Crystal, System, Method, Remark, ⁹¹Zr quadrupole coupling constant CQ [MHz], Site spin magnetisation (Voronoi-cell integration) [electrons]
m-ZrO₂, "O-Hf pair (Oᵢ–Hf_Zr), charge +1, spin 1/2, about C1 symmetry, nucleus: Zr with 8 O at 2.07 to 2.58 Å, 2.58 Å from the atom with the most spin", r²SCAN on HSE06 geometries, this charge is never the stable one, -26.3, -0.004